c-boron nitride, Ta on the B site (Ta_B), 1×10^20 uncharged defects per cm³, each with 2 unpaired electrons
functional: HSE06 (partly with r2SCAN force constants) + T-matrix and Boltzmann transport
remark: the same calculation in r2SCAN missed its lab check; leaves out scattering by the defect's spin or reorientation; the force constants are rough
⟨τ_ph-def⁻¹⟩ at 3 THz: 61 ns⁻¹
⟨τ_ph-def⁻¹⟩ at 4 THz: 19 ns⁻¹
⟨τ_ph-def⁻¹⟩ at 6 THz: 22 ns⁻¹
⟨τ_ph-def⁻¹⟩ at 8 THz: 39 ns⁻¹
⟨τ_ph-def⁻¹⟩ at 12 THz: 100 ns⁻¹
⟨τ_ph-def⁻¹⟩ at 16 THz: 130 ns⁻¹

zinc-blende GaSb (F-43m), Ge on Ga's site, charge +1, no free-carrier scattering, 1e20 defects/cm³
functional: PBEsol (partly with r2SCAN force constants) + T-matrix and Boltzmann transport
remark: the same calculation in r2SCAN missed its lab check on dopants that give free carriers; the defect's scattering is probably a little low; the change in the bonds probably reaches beyond the atoms calculated; the host's gap nearly or wholly closes in this functional
⟨τ_ph-def⁻¹⟩ at 0.5 THz: 0.0031 ns⁻¹
⟨τ_ph-def⁻¹⟩ at 1 THz: 0.085 ns⁻¹
⟨τ_ph-def⁻¹⟩ at 1.5 THz: 6.9 ns⁻¹
⟨τ_ph-def⁻¹⟩ at 2 THz: 4.5 ns⁻¹
⟨τ_ph-def⁻¹⟩ at 3 THz: 0.78 ns⁻¹

ZnInGaO4 (R3m), Ge on In's site, ordered model, charge +1, no free-carrier scattering, 1e20 defects/cm³
functional: HSE06 (partly with r2SCAN force constants) + T-matrix and Boltzmann transport
remark: the same calculation in r2SCAN missed its lab check on dopants that give free carriers; the defect's scattering is probably a little low; the real, disordered material conducts heat much less well
⟨τ_ph-def⁻¹⟩ at 0.5 THz: 0.0065 ns⁻¹
⟨τ_ph-def⁻¹⟩ at 1 THz: 0.096 ns⁻¹
⟨τ_ph-def⁻¹⟩ at 1.5 THz: 0.48 ns⁻¹
⟨τ_ph-def⁻¹⟩ at 2 THz: 1.3 ns⁻¹
⟨τ_ph-def⁻¹⟩ at 3 THz: 42 ns⁻¹
⟨τ_ph-def⁻¹⟩ at 4 THz: 53 ns⁻¹

4H-silicon carbide, B on the C site (B_C), 1×10²⁰ cm⁻³ defects of charge -1 on quasi-cubic C sites of the 4H lattice, ignoring scattering by free carriers
functional: PBEsol (partly with r2SCAN force constants) + T-matrix and Boltzmann transport
remark: the same calculation in r2SCAN missed its lab check on dopants that give free carriers; the defect's scattering is probably a little low; the change in the bonds probably reaches beyond the atoms calculated
⟨τ_ph-def⁻¹⟩ at 2 THz: 0.015 ns⁻¹
⟨τ_ph-def⁻¹⟩ at 3 THz: 0.077 ns⁻¹
⟨τ_ph-def⁻¹⟩ at 4 THz: 0.25 ns⁻¹
⟨τ_ph-def⁻¹⟩ at 6 THz: 1.6 ns⁻¹
⟨τ_ph-def⁻¹⟩ at 8 THz: 13 ns⁻¹
⟨τ_ph-def⁻¹⟩ at 12 THz: 18 ns⁻¹